DFT results

When a surface Ta atom (bonded to 5 N, and to N of the adsorbate; 0.6 Å below the adsorbate-free surface's top heavy atom) beside intact adsorbed SiMe3(NMe2) on clean (100) facet of the cubic polymorph of TaN (distorted structure) (coverage = 0.65/nm2) is calculated with r2SCAN+rVV10 (remark: the thin slab distorts; the surface is metastable, as it has a lower form; at best metastable, as a reacted form is lower), the min. Ta-N bond distance is 2.18 Å, the d_max(Ta–N) is 2.30 Å and the interatomic distance of the Ta-N bond (substrate to adsorbate) is 2.46 Å.